Calculated properties

Formula & System & Method & Remark & Result \\
\hline
β-phase Ga2O3 (010) facet with a hydroxyl layer of 5.8 terminally bound and 5.8 bridge-bonded OH per nm² & surface Ga atom (bonded to 5 O, and to O of the adsorbate; 1.8 Å below the adsorbate-free surface's top heavy atom) beside the adsorbed product of the step O-GaMe2* + H2O → O-GaMe(OH)* + CH4 (earlier: GaMe3 binds at O-H and loses Me as CH4), at a coverage of 0.73/nm² & PBEsol ΔSCF on r2SCAN+rVV10 geometries & its lab check passed, but had no case like this; the product may have lower forms & Ga 2p3/2 binding energy shift relative to the substrate peak -0.18 eV \\
bare (10-10) face of GaN & surface Ga atom (bonded to 4 N, and to Al of the adsorbate; 1.1 Å below the adsorbate-free surface's top heavy atom) beside reacted AlMe2(OiPr) (split into C4H10AlO (on Ga and N) and CH3 (on Ga)), at a coverage of 1.01/nm² & r2SCAN ΔSCF on r2SCAN+rVV10 geometries & its lab check passed, but had no case like this; other products may be lower & Ga 2p3/2 binding energy shift relative to the substrate peak 0.19 eV; Ga 2p3/2 CLS in the initial-state approximation, relative to the substrate peak 0.24 eV; final-state relaxation term in BE(Ga 2p3/2) − BE(substrate Ga 2p3/2) -0.05 eV \\